First-principles data

- cubic GeTeSe in F-43m: r²SCAN+rVV10 net moment 0.0 μB/atom
- orthorhombic Sr2Gd2O5 in Pbam: r2SCAN density 6.57 g/cm³, energy above competing phases 28 meV/atom, cohesive energy 6.23 eV/atom
- orthorhombic ordered GeSe0.5S0.5 in Pnma: rev-vdW-DF2 density 4.88 g/cm³, energy above competing phases 32 meV/atom
- trigonal YNi4PSe4 in P3: r²SCAN+rVV10 (remark: the magnetic order is undecided) net moment 0.0 μB/atom
- cubic CaCu3O4 in Pm-3n: LDA+U, by the generalised Bloch theorem gain of a spin spiral over the lowest collinear order, by the generalised Bloch theorem 0.0 meV per magnetic atom
- triclinic CoTa2O7 in P-1: HSE06+D3 largest atomic moment 2.63 μB, magnetisation 0.00 T
- monoclinic HfMo3O6 in C2: r2SCAN energy of formation -2.3 eV/atom
- monoclinic CuMg4V2O10 in C2/m: HSE06 volume 11 Å³/atom